DFT results

Ga₂TeS₄ in C2/m by DFT-LDA (remark: doubtful: the cell and its end members may not have kept one structure) → Ga₂Te₅–Ga₂S₅ mixing energy (C2/m endmembers as reference) -95.24 meV/atom
Ga₂Te₂S₃ in C2/m by r²SCAN+rVV10 (remark: doubtful: it includes the strain energy of another functional's geometry) → Ga₂Te₅–Ga₂S₅ mixing energy (C2/m endmembers as reference) -2.183 meV/atom